Computed values

| Compound | Case | Theory | Remark | Fermi level above the 4H-SiC VBM at which charge states +2 and +1 have equal formation energy [eV] |
|---|---|---|---|---|
| an O vacancy with added H near the interface of Al2O3 on 4H-SiC(0001) | 0.8 Å into the amorphous Al2O3 from interface 1, the Si face, (0001), of 4H-SiC against Al2O3 | HISS | one site in one model; one charge is only metastable; the passivant doesn't stay bonded at the defect; the same calculation in HSE06 missed its lab check | -0.02 |